PbSnSSe [Cm, monoclinic], P_Se (next to 2 Pb and 3 Sn), site fraction 1/6 | N12 (remark: doubtful: it includes the strain energy of another functional's geometry) | substitutional energy 1.63 eV